Compound	System	Functional	Remark	Result
H/Si(110) at a coverage of one H on every top-layer Si atom	etch step (*Si)Si(OH)3 + H2O2(g) → *Si(OH) + Si(OH)4(g) (H2O2 breaking the last Si-Si back bond; once the site has reacted with 2 H2O), A_cell = 1.25 nm²	HSE06-D3(BJ)//r2SCAN+rVV10 with a CCSD(T) cluster correction	r2SCAN+rVV10 missed its lab check on barriers; a lower path may exist; may include the relief of strain in an etched pit	reverse barrier (from the adsorbed products) 8.09 eV
NH₂/NH-terminated a-Si₃N₄ (4.3 NH₂ nm⁻², 4.3 NH nm⁻²)	etch step (*N)3Si(NH2) + HF(g) + HF(g) → (*N)3SiF + HF(g) + NH3(g) (HF replacing NH2, with a second HF as the proton's relay), scission of the 1.72 Å bond at the Si with starting Si-N bonds of 1.72, 1.75, 1.77 and 1.77 Å, in-plane cell area 1.16 nm²	rev-vdW-DF2//r2SCAN+rVV10	r2SCAN+rVV10 missed its lab check on barriers; a higher saddle may lie on the way; its edge-sharing tetrahedra may be unusually reactive; one patch of a glass that a learned potential made; one site of one small amorphous model; the saddle covers only a later part of the step; the saddle covers only part of the step; the surface is metastable, as it has a lower form	reverse barrier (from the adsorbed products) 1.15 eV
near-interfacial In DB backed by one O and two P in the Al₂O₃/InP(001) heterostructure (In-terminated substrate)	0.4 Å into the InP from interface 2, the lower cation-terminated (001) face of InP against Al2O3, total charge +1, reaction: In-H + H in a bond of the channel → bare In + H2	HSE06	one path at one site in one model; the atom ends bonded to another, not bare; the bonds that change differ from those named; not checked against measurements	reverse barrier 1.49 eV
Ga3≡As• dangling bond near the HfO₂/GaAs(110) interface	1.2 Å into the GaAs from interface 2, the lower (110) face of GaAs against HfO2, total charge 0, reaction: As• + H2O → As-OH + H	HISS	one path at one site in one model; the released atom ends up bonded, not free; an end point may not be fully relaxed; the end is hardly a minimum; the climb out of an intermediate well exceeds this barrier; more than one step, with one saddle converged; not checked against measurements	reverse barrier 0.00 eV
O_3≡Si• defect near the SiO₂/Si(001) interface (model 2)	2.6 Å into the amorphous SiO2 from interface 1, total charge 0, reaction: Si• + NH3 → Si-NH2 + H	r2SCAN+rVV10	one path at one site in one model; the bonds that change differ from those named; the released atom ends up bonded, not free; only one step of a longer route, starting from an intermediate; not checked against measurements	reverse barrier 0.91 eV
H/Ge(110) at a coverage of one H on every top-layer Ge atom	etch step (*Ge)(*GeH)2GeF + HF(g) + NH3(g) → (*GeH)2GeF2 + *GeH + NH3(g) (HF breaking the Ge-Ge back bond, with NH3 as the proton's relay), A_cell = 1.36 nm²	HSE06-D3(BJ)//r2SCAN+rVV10 with a ωB97M-V cluster correction	r2SCAN+rVV10 missed its lab check on barriers; a higher saddle may lie on the way; a lower path may exist; the saddle covers only a later part of the step; the saddle covers only part of the step	reverse barrier (from the adsorbed products) 1.09 eV
Ge•(Si₂Ge) dangling bond near the relaxed Si₀.₂₅Ge₀.₇₅(001)/SiO₂ boundary	0.9 Å into the Si0.25Ge0.75 from interface 1, total charge 0, reaction: Ge• + HF → Ge-F + H	LC-ωPBE	one path at one site in one model; the released atom ends up bonded, not free; an end point may not be fully relaxed; the products have a lower arrangement; not checked against measurements	reverse barrier 1.17 eV; reaction energy (final less initial state) 0.45 eV
dangling bond of N3≡Ga• type near the Si₃N₄ interface with both polar faces of Al₀.₂₅Ga₀.₇₅N	0.6 Å into the Al0.25Ga0.75N from interface 1, the metal face, (0001), of Al0.25Ga0.75N against Si3N4, total charge 0, reaction: Ga-H → bare Ga + H on a nearby anion	HSE06	one path at one site in one model; a route with other bond changes is lower; the products have a lower arrangement; not checked against measurements	reverse barrier 0.94 eV
Ge DB backed by three Ge atoms near the Ge(001)/GeO₂ interface	1.5 Å into the Ge from interface 2, total charge -1, reaction: Ge-H + H in a bond of the channel → bare Ge + H2	HSE06	one path at one site in one model; the bonds that change differ from those named; may include a change elsewhere in the stack; the products have a lower arrangement; not checked against measurements	reverse barrier 1.40 eV; reaction energy (final less initial state) -0.06 eV
Si dangling bond bonded to two Si atoms and one Ge atom near the interface of a HfO₂/SiO₂ gate stack on strained Si₀.₅Ge₀.₅(001), Si₀.₅Ge₀.₅ at the in-plane lattice constant of Si	0.5 Å into the Si0.5Ge0.5 from interface 1, the upper (001) face of Si0.5Ge0.5 against SiO2, total charge 0, reaction: Si-H → bare Si + H in a nearby bond	r²SCAN	one path at one site in one model; the products have a lower arrangement; the same calculation in HSE06 missed its lab check	reverse barrier 0.63 eV; reaction energy (final less initial state) 1.80 eV
bare Ta(110)	reaction MoCl4* → MoCl3* + Cl* (further dissociation; following MoCl5 → MoCl4* + Cl*; the grafted Mo is bonded to four Ta of the surface), 1.23 nm² cell	r2SCAN+rVV10	not checked against measurements; a lower path may exist; other bonds change too; the starting surface has a lower form	reverse barrier 0.43 eV
hydroxyl-terminated α-Al₂O₃(0001), 15.3 bridging OH per nm²	reaction O-H* + Ga2Cl6 → O-Ga2Cl5* + HCl (first ligand exchange), in-plane supercell area 1.37 nm²	ωB97M-V//r2SCAN+rVV10	r2SCAN+rVV10 missed its lab check on barriers; a barrierless path may exist; a higher saddle may lie on the way; other bonds change too	reverse barrier (from the adsorbed products) 0.49 eV
InAs (111)B (clean, 2x2 reconstruction)	reaction SiH4(g) → SiH3* + H* (dissociative adsorption) at two atoms of one trimer (bare As and bare As), in-plane supercell area 1.92 nm²	ωB97M-V//r2SCAN+rVV10	r2SCAN+rVV10 missed its lab check on barriers; other bonds change too	reverse barrier 1.08 eV
Si DB backed by three Si atoms near the Si(001)/HfO₂ interface	0.6 Å into the Si from interface 1, the upper (001) face of Si against HfO2, total charge -1, reaction: Si-H + H in a bond of the channel → bare Si + H2	r²SCAN	one path at one site in one model; the products have a lower arrangement; the same calculation in HSE06 missed its lab check	reverse barrier 0.67 eV; reaction energy (final less initial state) 0.12 eV
O vacancy in the interfacial region between an amorphous Al₂O₃ film and the ZnO(112̄0) substrate	0.5 Å into the ZnO from interface 1, total charge +2, reaction: H in the O vacancy + H on a nearby anion → the vacancy + H2	r²SCAN	one path at one site in one model; not checked against measurements	reverse barrier 0.11 eV
otherwise H-terminated Si(110)	reaction SnH3* + H* → SnH2* + H2(g) (elimination from an adsorbed fragment; the group's H leaves with the other site's H) at two bonded surface atoms (Ge-SnH3 and Ge-H), A_cell = 1.25 nm²	HSE06-D3(BJ)//r2SCAN+rVV10 with a CCSD(T) cluster correction	not checked against measurements; the path's product lies well above the lowest	reverse barrier (from the adsorbed products) 0.33 eV
clean rutile TiO₂(110)	reaction AlMe3 → AlMe2* + Me* (dissociative adsorption), in-plane supercell area 1.15 nm²	ωB97M-V//r2SCAN+rVV10	r2SCAN+rVV10 missed its lab check on barriers; a barrierless path may exist; other bonds change too; sensitive to the slab's thickness	reverse barrier 0.71 eV
Si dangling-bond defect of the Si_2O≡Si type near the interface of HfSiO₄ on Si(001)	0.6 Å into the Si from interface 2, the lower (001) face of Si against HfSiO4, total charge 0, reaction: Si• + H2S → Si-SH + H	r²SCAN	one path at one site in one model; the bonds that change differ from those named; the released atom ends up bonded, not free; not checked against measurements	reverse barrier 0.88 eV
bare GaP(110) slab	etch step *GaCl2 + Cl2(g) → *GaCl2-Cl + Cl (on 1 P), where Cl is shared with Ga (Cl2 splitting its Cl-Cl bond; once the site has reacted with 2 Cl2), A_cell = 1.25 nm²	rev-vdW-DF2//r2SCAN+rVV10	not checked against measurements; a barrierless path may exist; a higher saddle may lie on the way; a lower path may exist; the molecule first splits at other atoms; the saddle covers only a later part of the step; the saddle covers only part of the step	reverse barrier 0.03 eV
terminal O atom attached to only one Hf near the a-HfO₂/monolayer WS₂ heterointerface	1.4 Å into the amorphous HfO2 from interface 1, total charge 0, reaction: O-H → bare O + H on a nearby anion	r2SCAN+rVV10	one path at one site in one model; the end is hardly a minimum; not checked against measurements	reverse barrier 0.01 eV; reaction energy (final less initial state) 0.68 eV
a-Si₂N₂O (1.7 NH₂ nm⁻², 3.4 OH nm⁻², 3.4 NH nm⁻²)	etch step (*NH)(*O)SiF2 + HCl(g) → (*NH)SiClF2 + *OH (HCl breaking the Si-O back bond; once the site has reacted with 1 HF), at the Si that loses its 1.62 Å bond, starting from F at 1.58 and 1.60 Å, O at 1.62 Å and N at 1.68 Å, 1.18 nm² surface cell	RPBE//r2SCAN+rVV10	r2SCAN+rVV10 missed its lab check on barriers; a higher saddle may lie on the way; its edge-sharing tetrahedra may be unusually reactive; one patch of a glass that a learned potential made; one site of one small amorphous model; the saddle covers only a later part of the step; the saddle covers only part of the step; the surface is metastable, as it has a lower form	reverse barrier 1.40 eV
a Si dangling bond (backed by two Si and one O) near the interface of Al2O3 on Si(001)	0.6 Å into the Si from interface 1, the upper (001) face of Si against Al2O3, total charge +1, reaction: Si-H → bare Si + H in a nearby bond	HISS	one path at one site in one model; the same calculation in HSE06 missed its lab check	reverse barrier 0.84 eV
HfF₄(100) facet	ligand transfer F* + AlCl(CH3)2 → CH3* + AlFCl(CH3), which hands CH3 to a top Hf atom (originally bonded to 6 F; already with 2 CH3 in place of as many F), 1.52 nm² slab cell	RPBE//r2SCAN+rVV10	r2SCAN+rVV10 missed its lab check on barriers; a lower path may exist; other bonds change too; the barrier may be largely the molecule's release from another site	reverse barrier (from the adsorbed products) 1.13 eV
hydroxylated (0001) surface of hexagonal La₂O₃ with 10.0 OH groups per nm²	reaction O-AlMeCl* + H2O → O-AlCl(OH)* + CH4 (co-reactant's ligand exchange; following O-H* + AlMe2Cl → O-AlMeCl* + CH4; the grafted Al is bonded to one O and one OH of the surface), in-plane supercell area 1.20 nm²	ωB97M-V//r2SCAN+rVV10	r2SCAN+rVV10 missed its lab check on barriers; a higher saddle may lie on the way; the barrier may be largely the molecule's release from another site; the saddle covers only a later part of the step; the saddle covers only part of the step	reverse barrier (from the adsorbed products) 2.16 eV
otherwise H-terminated GaN(0001)	reaction SiH3* + H* → SiH4(g) (recombinative desorption) at two neighbouring top atoms (Ga-SiH3 and Ga-H), H on 3 of every 4 surface atoms, 1.05 nm² slab cell	r2SCAN+rVV10	this method missed its lab check on barriers; a higher saddle may lie on the way; the saddle covers only a later part of the step; the saddle covers only part of the step; the surface rearranged as it relaxed	reverse barrier (from the adsorbed products) 0.22 eV
α-cristobalite SiO₂(101) with a single-silanol surface concentration of 4.9 × 10¹⁴ cm⁻²	reaction O-H* + SiMe3(NHSiMe3) + MeNH2 → O-SiMe3* + SiMe3(NH2) + MeNH2 (first ligand exchange), A_cell = 1.63 nm²	RPBE//r2SCAN+rVV10	r2SCAN+rVV10 missed its lab check on barriers; a higher saddle may lie on the way; a lower path may exist; the saddle covers only a later part of the step; the saddle covers only part of the step	reverse barrier (from an intermediate) 0.15 eV
bare amorphous InGaZnO4	etch step *In + *OH + HCl(g) → *In-Cl + H2O(g) (HCl turning OH into H2O, with its Cl going to In; once the site has reacted with 1 HCl), 1.16 nm² cell	r2SCAN+rVV10	not checked against measurements; one patch of a glass that a learned potential made; other bonds change too; the path doesn't form the gaseous product; the reference surface relaxed to a lower form	reverse barrier (from the adsorbed products) 1.15 eV
clean (110) face of GaP	reaction Zn (adatom) + Ga (top layer) → Zn (top layer) + Ga (adatom) (an adatom's exchange into the top layer), in-plane supercell area 1.25 nm²	HSE06-D3(BJ)//r2SCAN+rVV10	not checked against measurements	reverse barrier 1.45 eV
C adatom dangling bond above a second-layer C, backed by three Si, near the SiO₂/4H-SiC interface on the polar faces	0.5 Å into the amorphous SiO2 from interface 1, the Si face, (0001), of 4H-SiC against SiO2, total charge 0, reaction: among the atoms of C• + H2O, a step that breaks Si-C and O-H and forms C-H	LC-ωPBE	one path at one site in one model; a more direct path may be much lower; not checked against measurements	reverse barrier 3.49 eV
Ge DB backed by three Ge atoms near the Ge(001)/HfO₂ interface	0.7 Å into the Ge from interface 2, the lower (001) face of Ge against HfO2, total charge +1, reaction: Ge-H → bare Ge + H in a nearby bond	HISS	one path at one site in one model; an end point may not be fully relaxed; the path dips below its end; a carrier stays in the bands, so the reacting atoms have another charge; not checked against measurements	reverse barrier 0.39 eV; reaction energy (final less initial state) 1.52 eV
fluorinated wurtzite ZnO(101̄0) with 11.9 F/nm²	ligand transfer F* + Al(CH3)2(OCH3) → OCH3* + AlF(CH3)2, which hands OCH3 to a top Zn atom (originally bonded to 4 F and 1 O), 1.34 nm² slab cell	RPBE//r2SCAN+rVV10	r2SCAN+rVV10 missed its lab check on barriers; a higher saddle may lie on the way; a lower path may exist; other bonds change too; the surface is metastable, as it has a lower form	reverse barrier (from the adsorbed products) 2.59 eV; overall barrier (largest rise from any state to a later one, desorption included) 2.36 eV
V_O near the a-Y₂O₃/a-SiO₂ interface	1.3 Å into the amorphous Y2O3 from interface 1, total charge 0, reaction: among the atoms of the O vacancy + H2, a step that breaks Y-O, Y-H, Y-O and Y-H and forms Y-H, Y-O, Y-H and Y-H	HISS	one path at one site in one model; a more direct path may be much lower; an end point may not be fully relaxed; more than one step, with one saddle converged; the path dips below its end; not checked against measurements	reverse barrier 1.34 eV